Calculated properties

Task: estimate the GGA-PBE result for the (111) surface of Cu2O (space group Pn-3m) (10.0 Å film).
Answer: surface energy 0.74 J/m2

Q: What does PET-OMat-S (machine-learned potential) give for Zn substituting for Ga (next to 3 As and 1 P) in Ga3PAs2 (space group P3m1) (1 in 12)?
A: The substitution energy is 0.52 eV.